DFT results

Calculations on Ni_ad on free-standing 1L 2H-MoS₂ at ε_biax = −2% with dielectric-dependent range-separated hybrid r2SCAN (remark: such values missed their lab check) yield an ε(0/+) − Ev of 0.67 eV, an Ec − ε(0/+) of 2.34 eV and a (+1/0) charge transition level relative to the vacuum level of -5.91 eV.